Computed values

## a-InGaZnO (In:Ga:Zn = 1:1:4), Zn atom (bonded to 5 O; 3.99 Å from the defect) at interstitial H (charge -1; as H on metal; nearest metals In at 1.8 Å, In at 2.1 Å, Zn at 2.2 Å, Zn at 2.4 Å and Zn at 3.2 Å)
HSE06 on r2SCAN geometries results
remark: such values missed their lab check; a learned potential made the glass; usually not the lowest form at this charge
electric quadrupole interaction constant C_Q(⁶⁷Zn): -13.2 MHz

## non-crystalline In-Zn oxide of metal composition In:Zn = 1:2, Zn atom (bonded to 4 O; 2.77 Å from the defect) at an O vacancy (charge +2; the missing O was bonded to 3 Zn; nearest metals Zn at 2.1 Å, Zn at 2.2 Å, Zn at 2.8 Å, Zn at 2.8 Å and Zn at 3.2 Å)
HSE06 on r2SCAN geometries results
remark: such values missed their lab check; a learned potential made the glass
electric quadrupole interaction constant C_Q(⁶⁷Zn): 28.7 MHz

## non-crystalline In-Zn oxide of metal composition In:Zn = 1:3, Zn atom (bonded to 5 O at 2.02 to 2.14 Å), defect-free, quenched sample 5
DFT-r2SCAN results
remark: such values missed their lab check; a learned potential made the glass; the sign means little, as η is near 1
electric quadrupole interaction constant C_Q(⁶⁷Zn): -14.3 MHz
EFG asymmetry parameter η: 0.91

## non-crystalline Ga-Zn oxide of metal composition Ga:Zn = 1:2, Zn atom (bonded to 3 O; to 4 O without the defect; 2.05 Å from the defect) at an O vacancy with one H 2.6 Å away (charge -1; as H on metal; the missing O was bonded to 4 Zn; the metals nearest to the vacant site are Zn at 1.5 Å, Zn at 1.6 Å, Zn at 1.8 Å, Zn at 2.1 Å and Zn at 3.5 Å)
LAK on r2SCAN geometries results
remark: such values missed their lab check; a learned potential made the glass; metals trap two of the electrons, and in HSE06 such forms are almost never as stable as charge +1
electric quadrupole interaction constant C_Q(⁶⁷Zn): 34.3 MHz

## non-crystalline In-Zn oxide of metal composition In:Zn = 2:1, Zn atom (bonded to 4 O at 1.93 to 2.09 Å), defect-free, quenched sample 5
DFT-r2SCAN results
remark: such values missed their lab check; a learned potential made the glass
electric quadrupole interaction constant C_Q(⁶⁷Zn): 28.9 MHz
EFG asymmetry parameter η: 0.49

## amorphous In-Ga-Zn oxide (In:Ga:Zn = 2:1:3), Zn atom (bonded to 5 O; 3.33 Å from the defect) at an O vacancy (charge 0; the missing O was bonded to 1 In, 1 Ga and 2 Zn; nearest metals Zn at 1.6 Å, Zn at 1.6 Å, In at 2.0 Å, Ga at 2.3 Å and Zn at 3.3 Å)
HSE06 on r2SCAN geometries results
remark: such values missed their lab check; a learned potential made the glass
electric quadrupole interaction constant C_Q(⁶⁷Zn): 15.8 MHz

## non-crystalline Ga-Zn oxide of metal composition Ga:Zn = 1:1, Zn atom (bonded to 3 O; to 4 O without the defect; 2.44 Å from the defect) at an O vacancy (charge 0; the missing O was bonded to 2 Ga and 2 Zn; nearest metals Ga at 1.2 Å, Ga at 1.6 Å, Zn at 2.4 Å, Zn at 2.4 Å and Zn at 3.4 Å)
LAK on r2SCAN geometries results
remark: such values missed their lab check; a learned potential made the glass
electric quadrupole interaction constant C_Q(⁶⁷Zn): 51.9 MHz

## amorphous In-Ga-Zn oxide (In:Ga:Zn = 5:1:6), Zn atom (neighbours O at 1.97, 2.01 and 2.01 Å; H at 1.66 Å; nearest metal Zn at 2.85 Å; 1.66 Å from the defect) at an O vacancy holding two H (charge 0; as two H on metals; the missing O was bonded to 4 Zn; nearest metals Zn at 1.9 Å, Zn at 1.9 Å, Zn at 1.9 Å, Zn at 2.2 Å and Ga at 3.5 Å)
DFT-r2SCAN results
remark: such values missed their lab check; a learned potential made the glass
electric quadrupole interaction constant C_Q(⁶⁷Zn): 33.1 MHz
EFG asymmetry parameter η: 0.32